DFT results

methylated a-SiO₂ representing SiOCH, with surface densities of 2.8 nm⁻² for Si-CH₃ and 1.4 nm⁻² for OH, tetrakis(dimethylamido)zirconium adsorbed, 1.45 nm² supercell | optB88-vdW//r2SCAN+rVV10 (remark: not checked against measurements; one patch of a glass that a learned potential made; the slab may have a lower form) | molecular adsorption energy (negative if bound) -1.42 eV